Simulation summary

- Zn/Au(111) (single adatom, B step, triangular microfacet): transition-state theory on r2SCAN+rVV10 (remark: this method missed its lab check on barriers; the prefactor is assumed, and may be tenfold off; only a scale, as the barrier is under 3 kT) rate per path of descending the step by exchange (250 °C) 1.8e+11 s⁻¹, rate per path of descending the step by exchange (400 °C) 3e+11 s⁻¹
- a single Au adatom at a B step (with a triangular microfacet) of Zn(0001): transition-state theory on r2SCAN+rVV10 (remark: this method missed its lab check on barriers; the adatom is metastable, as it's lower once it enters or rearranges the surface; the prefactor is assumed, and may be tenfold off; only a scale, as the barrier is under 3 kT) rate per path of descending the step by exchange (25 °C) 4.2e+11 s⁻¹, rate per path of descending the step by exchange (100 °C) 5.2e+11 s⁻¹, rate per path of descending the step by exchange (250 °C) 6.8e+11 s⁻¹, rate per path of descending the step by exchange (400 °C) 7.8e+11 s⁻¹
- a single Ni adatom at a B step (with a triangular microfacet) of Cu(111): transition-state theory on RPBE with r2SCAN+rVV10's prefactor (remark: the same calculation in r2SCAN+rVV10 missed its lab check on barriers; the prefactor is assumed, and may be tenfold off) rate per path of descending the step by exchange (25 °C) 4.6e+10 s⁻¹, rate per path of descending the step by exchange (100 °C) 9.9e+10 s⁻¹
- single Al adatom at an A step (with a square microfacet) of Rh(111): transition-state theory on RPBE with PBEsol's prefactor (remark: the same calculation in r2SCAN+rVV10 missed its lab check on barriers; the prefactor is assumed, and may be tenfold off) rate per path of descending the step by exchange (25 °C) 6.4e+06 s⁻¹, rate per path of descending the step by exchange (100 °C) 9.4e+07 s⁻¹, rate per path of descending the step by exchange (250 °C) 2e+09 s⁻¹, rate per path of descending the step by exchange (400 °C) 1.1e+10 s⁻¹